First-principles data

crystal; symmetry; functional; bulk modulus [GPa]
LaIn4; Cmmm; r²SCAN+rVV10; 55
rhombohedral Na₃SmCl₆; R3; r²SCAN; 23
V3GaC; Cmcm; r²SCAN; 195
tetragonal Rb₂CaF₄; I4/mmm; r²SCAN; 41
YIrGe; Pnma; r²SCAN; 144
TiTa8; I4/mmm; r²SCAN+rVV10; 190
tetragonal Y₄ZrN₅; I4/m; r²SCAN; 187
perovskite SrBiO₃; -; r²SCAN+rVV10; 125